First-principles data

The Ag_Sn defect (10-fold site) in Pt2Sn3 (space group P6_3/mmc) (16.7% Ag) was studied in r2SCAN meta-GGA, where its density of states within about 0.4 eV of the Fermi level equals 0.327 states/eV per atom. Within GGA-PBEsol, the Be_Fe defect in L12 Ni3Fe (1 in 8) is found to have a density of states within about 0.4 eV of the Fermi level of 0.826 states/eV per atom, a spin polarisation near the Fermi level of -53.03 %, a net spin moment of the cell of 33.61 μB and a largest spin moment on one atom of 2.850 μB. Within r2SCAN meta-GGA, the neutral Ga_Hf defect in Hf2Mn3Ga (space group R-3m) (24-atom cell) is found to have a density of states within about 0.4 eV of the Fermi level of 0.883 states/eV per atom. Within GGA-PBEsol, a neutral Zr vacancy in HfZrPd4In2 (space group P-6m2) (32-atom cell) is found to have a density of states within about 0.4 eV of the Fermi level of 0.615 states/eV per atom. Cu substituting for Co (next to 4 Co, 2 Mn, 4 Ni and 2 Pt) in MnCo3PtNi3 (space group Pmm2) (1 in 12) was studied in vdW-DF2, where its density of states within about 0.4 eV of the Fermi level equals 1.412 states/eV per atom, its spin polarisation near the Fermi level equals -15.93 %, its net spin moment of the cell equals 33.43 μB and its largest spin moment on one atom equals 2.769 μB. Cd3Y3PtCu2 (space group P-62m) was studied in GGA-PBEsol, where its density of states within about 0.4 eV of the Fermi level equals 0.785 states/eV per atom. Within GGA-PBEsol, the neutral V_Ga defect in Ti5GaSi2 (space group I4/mcm) (32-atom cell) is found to have a density of states within about 0.4 eV of the Fermi level of 1.143 states/eV per atom. Within LAK, the neutral V_Ge defect in CaRhGeSi2 (space group I4mm) (25-atom cell) is found to have a density of states within about 0.4 eV of the Fermi level of 0.375 states/eV per atom. Within SCAN+rVV10, the Sc_V defect in Mg2VO4 (space group Fd-3m) (1 in 4) is found to have a density of states within about 0.4 eV of the Fermi level of 0.254 states/eV per atom, a spin polarisation near the Fermi level of 97.13 %, a net spin moment of the cell of 2 μB and a largest spin moment on one atom of 0.903 μB. Within r2SCAN+SOC, the neutral Au_Pd defect in PdAu (space group C2/m) (36-atom cell) (remark: doubtful: the average over energy may be far from the value at the Fermi level itself, and can even change the other way) is found to have a density of states within about 0.4 eV of the Fermi level of 0.739 states/eV per atom. ScAg3Zn2 (space group P63/mmc) was studied in HSE06 hybrid DFT, where its density of states within about 0.4 eV of the Fermi level equals 0.413 states/eV per atom. SrCu2O3 (space group Cmmm) was studied in r2SCAN meta-GGA, where its density of states within about 0.4 eV of the Fermi level equals 0.305 states/eV per atom.